ordered Mg₀.₅Zn₀.₅ [Pm3̄m, #221] by PET-OMAD-S (machine-learned potential) => energy relative to the P63/mmc phase 3.64 meV atom⁻¹
ordered LiTa₀.₅Nb₀.₅O₃ [R3, #146] by GLLB-SC => calculated bandgap 6.0 eV
GaAs, sheet by RPBE (remark: doubtful) => work function φ 5.1 eV
WC [P63mc] by PBEsol => K0 282 GPa [expt.: WC (α-WC, P-6m2): bulk modulus = 443 GPa]